Within r²SCAN+rVV10 with HSE06 band edges, a Co substitutional on Cu (CoCu) in CuSbS3 [R-3] (in the growth regime where the defect forms most readily) (remark: further charges may be stable) is found to have a defect formation energy with EF halfway between the VBM and CBM of 0.16 eV.
The (001) surface of Eu2Cu(SO4)2(TeO3)2 [P-1] (ending in half a plane of Cu over O) was studied in DFT (r2SCAN), where its surface energy per unit area equals 0.58 J m⁻².
Within DFT (r2SCAN), the S-Y pair (SN–YAl) in wurtzite AlN is found to have a charge-state transition level (+1/0) referenced to the VBM of 4.47 eV.
YCrBr6 [C2] was studied in hybrid DFT (HSE06), where its calculated band gap energy Eg of the free-standing monolayer equals 3.36 eV.